DFT results

compound & system & functional & remark & result \\
\hline
OH-terminated amorphous InGaZnO4 (6.9 OH nm⁻²) & band of the O-H stretch of weakly hydrogen-bonded OH bonded to Ga and In (one mode per cell) at the reacting site after the step O-H* + Si(OEt)4 → O-Si(OEt)3* + EtOH, 1.2 nm² cell & rev-vdW-DF2 & one small patch, and a learned potential made the glass; the product may have lower forms & mean bond length ⟨r⟩ of the stretching bonds 0.977 Å \\
hydroxylated monoclinic HfO2(-111) with terminal and bridging OH densities of 2.3 and 2.3 nm⁻² respectively & band of the antisymmetric Hf-O stretch of O bonded to three Hf and Mo (mixed with the Mo-O stretch of OH bonded to Hf and Mo; the 3rd highest in wavenumber of 3 such; one mode per cell) at the reacting site after the step O-MoF5* + H2O → O-MoF4(OH)* + HF (earlier: MoF6 binds at O-H and loses F as HF), 1.3 nm² cell & r2SCAN+rVV10 & other bonds also changed, which the equation doesn't show; the product may have lower forms & mean bond length ⟨r⟩ of the stretching bonds 2.279 Å; k∥ (Cartesian, interatomic, along the bond) 1.4 eV/Å² \\
Q³ α-cristobalite SiO2(101) surface (4.9 SiOH nm⁻²) & band of the Si-O stretch of OH bonded to Si (mixed with the motion of the slab's own bonds; 3 modes per cell) at the reacting site after the step Mo(CO)6 → Mo(CO)5* + CO, 1.6 nm² cell & r2SCAN+rVV10 & the product may have lower forms & mean bond length ⟨r⟩ of the stretching bonds 1.622 Å; k∥ (Cartesian, interatomic, along the bond) 27.8 eV/Å²; relative contribution of the named vibration to the band 73 % \\
bare (0001)-oriented Ru & band of the C-C stretch of CH3 bonded to C (mixed with the rock of CH3 bonded to C; the highest in wavenumber of 4 such; 2 modes per cell) at the reacting site after the step SiH3(NiPr2) → SiH3* + NiPr2*, 1.0 nm² cell & r2SCAN+rVV10 & the product may have lower forms & mean bond length ⟨r⟩ of the stretching bonds 1.529 Å; k∥ (Cartesian, interatomic, along the bond) 16.1 eV/Å²; relative contribution of the named vibration to the band 56 % \\
bare Mo(110) & band of the symmetric C-H stretch of CH3 bonded to three Mo (one mode per cell) at the reacting site before the step Me* + H* → CH4 (earlier: CH4 dissociates at a bond to H), 1.1 nm² cell & rev-vdW-DF2 & - & mean bond length ⟨r⟩ of the stretching bonds 1.130 Å \\
bare (111)-oriented Rh & band of the Mo-Cl stretch of Cl bonded to Mo (one mode per cell) at the reacting site before the step MoO2Cl* → MoO2* + Cl* (earlier: MoO2Cl2 dissociates at its bond to Cl), 1.0 nm² cell & rev-vdW-DF2 & - & mean bond length ⟨r⟩ of the stretching bonds 2.267 Å \\
bare Al(111) & band of the antisymmetric N-C stretch of CH3 bonded to N (one mode per cell) at the reacting site after the step SiMe3(NMe2) → SiMe3* + NMe2*, 1.1 nm² cell & r2SCAN+rVV10 & the product may have lower forms & mean bond length ⟨r⟩ of the stretching bonds 1.448 Å; k∥ (Cartesian, interatomic, along the bond) 20.3 eV/Å² \\
β-Si3N4(0001) with 6.0 NH2/nm² and 6.0 NH/nm² & band of the N-H stretch of hydrogen-bonded NH2 bonded to Si (one mode per cell) at the reacting site before the step N-HfCl(NH2)2* + NH3 → N-Hf(NH2)3* + HCl (earlier: HfCl4 binds at N-H and loses Cl as HCl, then NH3 replaces the grafted group's Cl with NH2, releasing HCl (twice)), 1.5 nm² cell & rev-vdW-DF2 & - & mean bond length ⟨r⟩ of the stretching bonds 1.036 Å \\
otherwise hydrogen-terminated Si(110) surface & band of the P-H stretch of PH2 bonded to Ge (2 modes per cell) at the reacting site after the step PH3(g) → PH2* + H* (at two bonded surface atoms (bare Ge and bare Ge)), 1.3 nm² cell & r2SCAN+rVV10 & the product may have lower forms & mean bond length ⟨r⟩ of the stretching bonds 1.419 Å; k∥ (Cartesian, interatomic, along the bond) 20.0 eV/Å² \\